Computed values

formation of Hacac* and Pt(acac)* from Pt(acac)2* and H* on Pt(111), Hacac: acetylacetone (enol), acac: acetylacetonate
functional: rev-vdW-DF2
remark: the saddle is only one stage's, and another may be higher; DFT didn't follow the whole path
Pt-O distance in the transition state (breaking bond): 2.02 Å
O-H distance in the transition state (forming bond): 1.28 Å
magnitude of the transition state's imaginary frequency (rigid slab): 1027 cm-1
net Bader charge on the adsorbate in the transition state: 0.50 e
zero-point correction to the forward barrier: -0.06 eV

rearranged form of fluorinated α-Al2O3(1-102), with terminal F and bridging F, after replacing 2.5 O per nm² by 2 F each, removal of one surface atom as AlF3(g), A = 1.22 nm² per surface cell
functional: r2SCAN+rVV10
remark: not checked against measurements; a rebuilt layer, which a real surface needn't reach; an upper bound
removal energy (at the easiest site found, with any ligands taken from the surface): 3.84 eV

N(CH$_{3}$)$_{3}$(ads) → CH$_{3}$N(CH$_{2}$)CH$_{3}$(ads) + H(ads) on Al-terminated D023-ZrAl$_{3}$(110)
functional: RPBE//rev-vdW-DF2
activation barrier from the adsorbed reactant: 1.56 eV
energy of the transition state relative to the gas-phase reactant: 1.17 eV

amorphous oxide of In and Ga in the atomic ratio 2:1, O atom (neighbours Ga at 1.97 Å (which has 4 O), Ga at 2.10 Å (5 O), In at 2.12 Å (6 O), In at 2.23 Å (7 O); 1.89 Å from the defect) at an O vacancy (charge +2; the missing O was bonded to 2 In and 1 Ga; nearest metals Ga at 2.0 Å, In at 2.3 Å, In at 2.5 Å, Ga at 2.7 Å and In at 3.0 Å), broadening = 1 eV, energy calibrated to expt. ZnO peak
functional: r2SCAN with a full core hole
remark: such values missed their lab check; a learned potential made the glass
onset of the O K-edge absorption (where the cross-section reaches 0.25 Mb): 532.33 eV
centroid of the O K-edge absorption (over 528 to 548 eV): 538.38 eV
peak energy of the O K-edge absorption (1st of 2 peaks): 534.2 eV
peak energy of the O K-edge absorption (2nd of 2 peaks): 540.2 eV

reaction Ru(Me-amd)2(CO)2* + O* → Ru(CH3NC(CH3)NCH2)(Me-amd)(CO)2* + OH* on Ru(0001) precovered with 7.5 O per nm², 1.59 nm² cell, Me-amd: N,N'-dimethylacetamidinate
functional: RPBE//rev-vdW-DF2
activation barrier from the separately adsorbed reactants: 1.81 eV

bond-breaking step MoOCl$_{4}$* → MoOCl$_{3}$* + chlorine adatom on molybdenum (321) with a preadsorbed CH$_{3}$ density of 7.2 nm⁻², lateral cell area: 1.11 nm²
functional: harmonic transition-state theory on optB88-vdW//rev-vdW-DF2
remark: the same calculation in rev-vdW-DF2 missed its lab check on clean surfaces' barriers; the layer rearranges into a higher form than its reference, and a lower one may exist; the saddle has no imaginary mode on a rigid slab; the search may have missed a lower arrangement of the layer; may be too fast, as any rise to the separated fragments isn't counted
log10 of the forward rate constant in s⁻¹ (200 °C): 10.1
log10 of the forward rate constant in s⁻¹ (300 °C): 10.6
log10 of the forward rate constant in s⁻¹ (400 °C): 11.0

zinc-blende GaP (F$\bar{4}$3m), phosphorus monovacancy, N↑ − N↓ equivalent to 1 μB at q = -2 and 0 μB at q = -3
functional: HISS
remark: one charge is never the lowest (negative U); the same atoms are lower as another defect; the carrier changes its orbital on the way; one vibration describes it poorly; such barriers missed their lab check, and real ones can be far lower
classical capture barrier from the configuration-coordinate curves (electron capture at charge -2): 0.26 eV

diffusion of the Si vacancy along the coincidence interface of tetragonal WSi2(110) with Ta-terminated WC-type TaN(0001), 4:9 supercell match, relative rotation 0.2°, with the strain (3.1% and 2.3%) applied to TaN
functional: RPBE
remark: the same calculation in r2SCAN missed its lab check; an idealized interface
migration barrier in the easiest direction minus the bulk's, plus the segregation energy: -0.48 eV

short-circuited TiN(111)/Pca2_1-Hf$_{0.5}$Zr$_{0.5}$O$_{2}$(001)/TiN(111) heterostructure with each electrode terminated by its N plane, 8 cation planes thick, ordered alloy, rock-salt TiN strained to fit the film, abrupt single-domain model, polarization counted from cubic fluorite, with 1/2 O added and 1/2 H added for each outermost cation at its top interface, at the bottom electrode
functional: PBEsol on r2SCAN+rVV10 geometries
remark: the same calculation in r2SCAN+rVV10 missed its lab check; an electrode reconstructed; includes any change in the interface's bonding
change in the electron barrier on polarization switching (pointing away from the electrode minus toward it): -2.09 eV

α-quartz SiO$_{2}$ (P3$_{2}$21), complex of an interstitial copper atom and a zirconium-for-silicon substitution, charge 0, spin 1/2, about C1 symmetry, nucleus: Si with 4 O at 1.59 to 1.62 Å, 4.74 Å from the atom with the most spin
functional: PBEsol on HSE06 geometries
remark: this charge is never the stable one; the isotropic part lacks core polarization
isotropic ²⁹Si hyperfine coupling a: -8.13 MHz
axial ²⁹Si hyperfine coupling b (A∥ = a + 2b): -0.34 MHz

the reaction SiH3N(CH3)2* → SiH2N(CH3)2* + H* on Si-terminated tetragonal MoSi2(112) precovered with 4.0 N(CH3)2 per nm², 1.24 nm² cell
functional: RPBE//rev-vdW-DF2
remark: the surface itself rearranges; the reactant is unbound in this method, so this means little
activation barrier from the adsorbed reactant: 2.27 eV

amorphous HfO$_{2}$ sandwiched between W(110) electrodes with 6.2 additional O atoms/nm², W atom (bonded to 1 H at 1.85 Å, 2 O at 2.14 to 2.18 Å and 6 W at 2.70 to 3.29 Å; bonded to the added H; in the electrode's outer plane) at interstitial H (1.2 Å outside the electrode's outer plane) in a stack
functional: LAK ΔSCF on r2SCAN geometries
remark: atoms' shifts narrowly missed their lab check; one small model of the interface; the stack has a lower, rebuilt form
core-level W 4f binding-energy shift (relative to the same atom without the defect): 0.11 eV

adsorbed RuH(PF$_{3}$) on Al/Ru-terminated RuAl(110)
functional: rev-vdW-DF2
remark: a ligand is bound by another atom than usual
Ru-H bond length within the adsorbate: 1.72 Å

diamond cubic Si, substitutional sulfur, spin-1/2 center with charge +1 and near-T$_{d}$ symmetry
functional: HSE
net spin on all the S atoms: 0.04 electrons
net spin on all the Si atoms: 0.96 electrons

amorphous In-Ga-Zn oxide (In:Ga:Zn = 3:2:1), In atom (bonded to 5 O; 3.95 Å from the defect) at an O vacancy holding one H (charge -1; as H on metal; the missing O was bonded to 2 In, 1 Ga and 1 Zn; nearest metals Ga at 2.1 Å, In at 2.1 Å, Zn at 2.5 Å, In at 2.5 Å and In at 3.6 Å)
functional: r²SCAN
remark: such values missed their lab check, which had only other elements; a learned potential made the glass; metals trap two of the electrons, and in HSE06 such forms are almost never as stable as charge +1; includes a lasting rearrangement of the glass
quadrupole coupling C_Q of ¹¹⁵In: 246 MHz
field-gradient asymmetry η: 0.87

amorphous form of Ga$_{2}$O$_{3}$, O atom (bonded to 3 Ga; 2.86 Å from the defect) at an O vacancy (charge 0; the missing O was bonded to 2 Ga; nearest metals Ga at 1.4 Å, Ga at 1.6 Å, Ga at 2.7 Å, Ga at 3.6 Å and Ga at 3.6 Å)
functional: LAK on r2SCAN geometries
remark: such values missed their lab check; a learned potential made the glass
quadrupole coupling C_Q of ¹⁷O: 6.14 MHz